Computed values

HfCl4 adsorbed on silicon (100)-(2×1) with one OH and one H on every dimer, the OH groups lined up on the same side of the row, molecular adsorption, coverage 0.85 nm⁻² by RPA+rSE@PBEsol//r2SCAN+rVV10 (remark: not checked against measurements) → E_ads (negative for stable adsorption) -1.39 eV
gas-phase dissociation CrO2Me2 → Cr(O)Me2 + O by r2SCAN-D4//ωB97X-D3(BJ) (remark: not checked against measurements; the double hybrid and the other functionals disagree) → bond dissociation energy (BDE) at 0 K 5.68 eV
bare Mo(110) surface, C atom (in C2H6In; bonded to 3 H and In) of the adsorbed product of the step InMe3 → InMe2* + Me*, adsorbed at an areal density of 0.89/nm² by r2SCAN ΔSCF on r2SCAN+rVV10 geometries (remark: its lab check passed, but had no case like this; the product may have lower forms; a charge-transfer final state, so the main line may lie higher) → C 1s BE (vs. EF, one-point calibration to experiment) 283.69 eV
gas-phase dissociation SiCl(NHMe)⁺ → SiCl⁺ + NHMe by ωB97M-V//ωB97X-D3(BJ) (remark: not checked against measurements) → ΔE of dissociation at 0 K 2.65 eV
alpha-Rh2As, (110)-oriented single crystal, current in the (110) plane at 90° to [1-10], completely diffuse boundary scattering at the surfaces by r2SCAN + a Boltzmann size-effect model (remark: not checked against measurements; its bulk resistivity comes from a calculation that missed its lab check) → resistivity of a 5 nm wide square wire at 295 K 25.4 uOhm cm, resistivity of a 10 nm wide square wire at 295 K 15.0 uOhm cm, resistivity of a 20 nm wide square wire at 295 K 9.60 uOhm cm
platinum [#225], cadmium replacing platinum at the intrinsic stacking fault on the (111) plane by DFT-r2SCAN (remark: not checked against measurements) → ΔE_seg (site adjacent to the fault plane, nearest position, negative = segregation favored) -0.110 eV
amorphous indium gallium oxide (In:Ga = 3:1 in atomic ratio) with interstitial hydrogen, model 8 (180 atoms/cell), Fermi level at EC, reservoir ½H2 by DFT-HSE06 (remark: a learned potential made the glass; not checked against measurements; includes a lasting rearrangement of the glass) → minimum formation energy across sites in the -1 charge state (O–H configuration with two electrons trapped nearby) 0.05 eV
symmetric [1-210] tilt GB on the (20-27) plane in hcp Ru by DFT-r2SCAN (remark: a lower structure may exist) → largest cavity radius, center to nearest nucleus 2.12 Å
Be-Ti co-doped wurtzite GaN with 8.33% Be and 8.33% Ti on the cation sites, 0 GPa, Ga40Be4Ti4N48 quasirandom supercell, single configuration by DFT-HSE06 (remark: this method missed its lab check) → calculated band-gap energy (counting any defect levels) 3.04 eV
zirconium diboride [#191], AlB2 prototype, fully relaxed shear in the (0001)[2-1-10] slip system by DFT-PBEsol → true stress in shear at 1.4% strain 3.73 GPa, true stress in shear at 3.5% strain 9.26 GPa, true stress in shear at 7% strain 18.0 GPa, true stress in shear at 10.5% strain 26.0 GPa, true stress in shear at 14% strain 32.7 GPa, true stress in shear at 17.5% strain 38.0 GPa
aluminum [#225], coherent twin boundary with (111) as the twin plane, stretched by 3% perpendicular to the plane, with the work term for that constant stress included by DFT-r2SCAN (remark: rough) → expansion normal to the fault plane 0.02 Å
amorphous In-Ga-Zn-O (In:Ga:Zn = 5:1:3), O atom (bonded to 2 In and 1 Ga; 2.62 Å from the defect) at an O vacancy (charge +2; the missing O was bonded to 3 In and 1 Ga; nearest metals In at 2.3 Å, In at 2.3 Å, Ga at 2.5 Å, In at 2.6 Å and In at 3.4 Å) by DFT-r2SCAN (remark: such values missed their lab check; a learned potential made the glass; the sign means little, as η is near 1) → ¹⁷O quadrupole coupling constant (C_Q) 4.40 MHz, asymmetry parameter η of the electric field gradient tensor 0.98
hydroxylated m-ZrO2(-111) with 4.5 bridging OH/nm², H2 adsorbed on a full inhibitor layer of bis(dimethylamino)dimethylsilane (bound by SiMe2(NMe2)2 + H* → SiC4H12N* + C2H7N; 2.3 per nm²), 1.33 nm² supercell, gas pressure 10 Pa by transition-state theory on r2SCAN+rVV10 (remark: this method missed its lab check on layers' densities and losses) → log10 of the fractional coverage of physisorbed or chemisorbed intact molecules in equilibrium with the gas at 250 °C, not counting reactions -8.9
reaction SnClBr3(g) + e⁻ → SnBr3⁺(g) + Cl⁻(g) + e⁻ by r2SCAN-D4//ωB97X-D3(BJ) (remark: not checked against measurements) → thermodynamic threshold energy at 0 K 8.15 eV
the aqueous cleavage of the Ge-H bond of GeF3-H by HF, 3 further explicit waters, etchant at 1 mol/L, associative path by PBE0-D3(BJ)/SMD//B3LYP-D4 (remark: this method missed its lab check) → Gibbs free energy of association of the separated reactants into the reactant complex at 25 °C 30.5 kJ/mol, ΔG of the first intermediate (adduct) vs. separated reactants at 25 °C 14.9 kJ/mol, G(TS2) − G(separated reactants) for the Ge–F bond-forming and H-transfer step at 25 °C 60.2 kJ/mol, G(INT2, adduct) − G(separated reactants) at 25 °C 18.2 kJ/mol, Gibbs energy of the third transition state relative to the separated reactants (Ge-H breaks and H transfer, 25 °C) 86.0 kJ/mol, relative Gibbs energy of the post-reaction complex (25 °C, separated reactants as zero) -11.5 kJ/mol
gas-phase reaction GeH3 → GeH2 + H by CCSD(T)//PBE0-D3(BJ) → bond dissociation enthalpy, ΔH_298 239.8 kJ/mol
gaseous SrH⁺, singlet, cation of: strontium monohydride by ωB97X-D3(BJ) → strontium–hydrogen distance 2.028 Å
α-quartz silicon dioxide [#154], interstitial hydrogen, charge 0, spin 1/2, about C2 symmetry, nucleus: H with 6 O at 2.31 to 2.42 Å and 2 Si at 2.47 Å, part of the defect and with the most spin by DFT-HSE06 (remark: this charge is never the stable one) → ¹H HFC Axx (principal value of smallest magnitude) 1445 MHz, intermediate-magnitude principal value of the ¹H hyperfine tensor 1447 MHz, ¹H principal hyperfine coupling constant (largest in magnitude) 1453 MHz
monoclinic hafnia, defect pair of fluorine replacing oxygen and fluorine replacing oxygen, most stable geometry for each charge state by DFT-r2SCAN (remark: the pair may not be bound; not checked against measurements) → (0/2+) CTL above the VBM 4.42 eV, pressure coefficient of the energy separation from the VBM up to the (+2/0) level -9 meV/GPa, pressure coefficient of the depth of the (+2/0) charge transition level below the conduction band edge 15 meV/GPa
reaction Ti(N(CH3)2)4* → Ti(N(CH3)2)3* + N(CH3)2* on Si-terminated C54-TiSi2(111) precovered with 17.6 Ti per nm², simulation cell of 1.82 nm² in the surface plane by harmonic transition-state theory on RPBE//rev-vdW-DF2 (remark: the program warned about an electronic state; the barrier may be too high, as the path starts above the reactants' lowest state; may be too fast, as any rise to the separated fragments isn't counted) → log10 k_fwd (s⁻¹) at 200 °C 4.5, log10 k_fwd (s⁻¹) at 300 °C 5.8, log10 k_fwd (s⁻¹) at 400 °C 6.6
interstitial H in amorphous In-Ga-Zn oxide (In:Ga:Zn = 3:2:1), charge -1, as a hydroxyl whose O is bonded to Ga at 1.96 Å, Ga at 1.98 Å, In at 2.42 Å, with the next O 1.57 Å from H by DFT-r2SCAN (remark: a learned potential made the glass; this method's wavenumbers just missed their lab check) → calculated harmonic O-H stretch frequency 2646 cm^-1, oxygen–hydrogen bond length 1.019 Å, Bader charge of the hydrogen atom 0.61 e
hexagonal cuprous phosphide, geometry optimized at the r²SCAN level by r2SCAN + Boltzmann transport with a constant mean free path (remark: this method missed its lab check) → 295 K Hall concentration (unsigned, from the mean Hall coefficient) 0.104 ×10²² cm⁻³, μH/λ at 295 K (mean free path λ in nm) 8.92 cm2/V·s
gas-phase reaction YCp2Cl → YCp2 + Cl by a collision-limit estimate on r2SCAN-D4//PBE0-D3(BJ) (remark: not checked against measurements) → log10 k∞ (s⁻¹), upper bound, 200 °C -42.5, log10 k∞ (s⁻¹), upper bound, 300 °C -32.2, log10 k∞ (s⁻¹), upper bound, 400 °C -25.0
polar orthorhombic (Pca21) Hf0.25Zr0.75O2 with Y on 12.5% of the cation sites and compensating vacancies on 3.12% of the O sites, stress-free, one quasi-random Zr21Hf7Y4O62 cell, single domain, axis 1 the long one and 3 along the polarization as counted from fluorite by r2SCAN+rVV10 (remark: not checked against measurements; a more distorted form of the stress-free polar phase is lower) → piezoelectric charge coefficient (d33) -2.1 pm/V, piezoelectric charge coefficient (d31) 2.5 pm/V, piezoelectric charge coefficient (d32) -3.1 pm/V, piezoelectric charge coefficient (d15) 4.0 pm/V, piezoelectric charge coefficient (d24) 12.8 pm/V, substrate-clamped piezoelectric response d33,f along c -2.43 pm/V
the gas-phase dissociative electron attachment e⁻ + IrF(CO)2 → IrF(CO)⁻ + CO by r2SCAN-D4//ωB97X-D3(BJ) (remark: not checked against measurements) → thermodynamic threshold energy at 0 K -0.16 eV
adsorbed SiH3Cl on Si-terminated TaSi2(10-12) by optB88-vdW//rev-vdW-DF2 (remark: the same calculation in rev-vdW-DF2 missed its lab check) → adsorption energy (negative values indicate binding) -0.81 eV, E_f [SiH4(g)/HCl(g)/H2(g) reference] -1.59 eV
tetragonal (P42/nmc) ZrO2 with Y on 6.25% of the cation sites, Gd on 6.25% of the cation sites and compensating vacancies on 3.12% of the O sites, stress-free, one quasi-random Zr28Y2Gd2O62 cell by DFT-r2SCAN (remark: the same calculation in r2SCAN+rVV10 missed its lab check; the tetragonal cell is distorted, and is tetragonal only on average) → mean static relative permittivity at constant strain 35.2, smallest principal component of the clamped static dielectric tensor 29.3, ε2^S (static, ε1^S ≤ ε2^S ≤ ε3^S, principal values) 35.1, maximum principal value of the clamped static dielectric tensor (constant strain) 41.3
ZrO2 in the monoclinic P21/c phase with cation-site fractions of 6.25% Gd and 3.12% Si and a compensating O-site vacancy fraction of 1.56%, 0 GPa, Zr29Gd2SiO63 quasirandom supercell, single configuration by r2SCAN+rVV10 → average effective coordination number of O 3.2, mean O bond length 2.110 Å
amorphous indium gallium oxide (In:Ga = 1:1 in atomic ratio) with interstitial hydrogen, site average by HISS (remark: a learned potential made the glass; not checked against measurements; some of its traps are shallow in r2SCAN, and may ionise in a larger cell) → energy difference at charge -1 (hydroxyl next to two trapped electrons minus hydride) -0.26 eV
platinum dialuminide [#225], (110) cleavage, C1 (fluorite) structure, split between adjacent atomic planes spaced 2.09 Å, Pt and Al in the top layer of each half by DFT-r2SCAN → cohesive stress at a rigid separation of 1.4 Å 11.7 GPa, cohesive stress at a rigid separation of 1.9 Å 6.29 GPa, cohesive stress at a rigid separation of 2.6 Å 1.95 GPa, cohesive stress at a rigid separation of 3.6 Å 0.50 GPa
gaseous HfH2, name: hafnium dihydride by binary-encounter-Bethe (BEB) theory on Hartree-Fock orbitals with an ωB97M-V threshold (remark: not checked against measurements; Hartree-Fock's electronic state may differ from DFT's; spin-contaminated) → 50 eV total electron ionisation (EI) cross-section 7.00 Å², 70 eV total electron ionisation (EI) cross-section 6.79 Å², 100 eV total electron ionisation (EI) cross-section 6.19 Å², 200 eV total electron ionisation (EI) cross-section 4.54 Å², 500 eV total electron ionisation (EI) cross-section 2.53 Å², 1000 eV total electron ionisation (EI) cross-section 1.51 Å²
gas-phase reaction Be(NMe2)2 → BeH(NMe2) + MeN=CH2 by ωB97M(2)//PBE0-D3(BJ) (remark: not checked against measurements) → ΔH(298 K) of reaction 183.6 kJ/mol